{"formula": "hexagonal Gd2O3", "sg": "P-3m1", "case": "+1.5% biaxial strain in the (10-10) plane", "xc": "SOGGA11", "magnetic moment [μB/atom]": 2.80}
{"formula": "USn", "sg": "R3̄m", "case": "uniaxial strain ∥ [0001]: +1.6%", "xc": "DFT-LDA", "volume [Å³/atom]": 22.4}
{"formula": "PbCd₅S₄Se₂", "sg": "P3m1", "xc": "DFT (PBEsol)", "electron effective mass [m_e]": 0.16}
{"formula": "FeN₃O₃Br", "sg": "P6₃mc", "xc": "HSE06+D3", "theoretical smallest direct gap [eV]": 2.502}
{"formula": "LaAg₂SbO₂Se₂", "sg": "P4mm", "xc": "SevenNet-0 (machine-learned potential)", "formation energy [eV/atom]": -1.29}
{"formula": "TaNb₂Mo₈", "sg": "C2/m", "case": "(001) in-plane biaxial strain of +1%", "xc": "r2SCAN meta-GGA", "volume [Å³/atom]": 16.4}
{"formula": "Cu₂CdSnSeTe₃", "sg": "Aem2", "xc": "r2SCAN meta-GGA", "energy relative to the Cm order [meV/atom]": 1.664}
{"formula": "Mg₂TiO₄", "sg": "P4₃22", "xc": "rigid-ion Morse (force field)", "volume [Å³/atom]": 11.0}
{"formula": "HfSnSSe3", "case": "sheet, on the lattice of TiSnSSe3", "xc": "DFT-LDA", "theoretical band gap [eV]": 0.00}
{"formula": "Mo2Ni", "sg": "I4/mcm", "case": "on the lattice of Nb2Ni", "xc": "DFT (PBEsol)", "density of states within about 0.2 eV of the Fermi level [states/eV per atom]": 1.137}
{"formula": "NbCo₃Si₄", "sg": "R3", "xc": "MS-PBEl", "volume [Å³/atom]": 12.2}
{"formula": "InPTe", "sg": "C2/m", "xc": "r2SCAN+D3(BJ)", "mean distance from the Te site to its 3 nearest neighbours [Å]": 2.840}
{"formula": "PtAu2Cu4", "sg": "Cmmm", "xc": "MS1", "density of states within about 0.2 eV of the Fermi level [states/eV per atom]": 0.339}
{"formula": "RhCo₃Ni₂Ga₆", "sg": "I4/mmm", "xc": "MACE-MPA-0 (machine-learned potential)", "shear modulus (Hill average) [GPa]": 49.23, "Young's modulus (Hill average) [GPa]": 134.4, "elastic constant C11 [GPa]": 254.7, "elastic constant C12 [GPa]": 97.22, "elastic constant C13 [GPa]": 148.0, "elastic constant C33 [GPa]": 194.8}
{"formula": "Zr₄TaC₃N₂", "sg": "R3̄m", "xc": "r2SCAN meta-GGA", "formation energy [eV/atom]": -1.43}
{"formula": "Cd₂SnSe₃", "sg": "P3̄m1", "xc": "MACE-MPA-0 (machine-learned potential)", "bulk modulus [GPa]": 53}
{"formula": "PtPd₂Tl", "sg": "P4/mmm", "xc": "DFT (PBEsol)", "bulk modulus [GPa]": 181}
{"formula": "Mg₂GeO₄", "sg": "C2/m", "case": "keeping the Mg₂SnO₄ lattice", "xc": "TPSS", "remark": "doubtful: a control may not isolate what it is meant to, or may not be quite as described", "hole mass (harmonic mean over directions) [m_e]": 2.473, "median energy of the optical transitions [eV]": 9.489}
{"formula": "ZnSnSeTe", "sg": "P3m1", "case": "keeping the CdSnSeTe lattice", "xc": "HSE06 hybrid DFT", "theoretical band gap [eV]": 0.24}
{"formula": "MnCo₃Ga₂", "sg": "P3̄m1", "case": "at 1.5 GPa", "xc": "DFT (PBEsol)", "volume [Å³/atom]": 11.4}
{"formula": "In₅GaP₄Sb₂", "sg": "Pmm2", "xc": "r2SCAN meta-GGA", "formation energy [eV/atom]": -0.28}
{"formula": "PdPtAuZn", "sg": "I4/mmm", "xc": "vdW-DF2", "volume [Å³/atom]": 17.4}
{"formula": "CrNi₂Al₃", "sg": "P4/mmm", "xc": "r2SCAN meta-GGA", "remark": "not the ground state", "density of states within about 0.4 eV of the Fermi level [states/eV per atom]": 0.473, "largest spin moment on one atom [μB]": 2.744}
{"formula": "Pd₄In₃Sn₂Sb", "sg": "P3m1", "case": "keeping the Au₄In₃Sn₂Sb lattice", "xc": "DFT (PBEsol)", "density of states within about 0.2 eV of the Fermi level [states/eV per atom]": 0.403}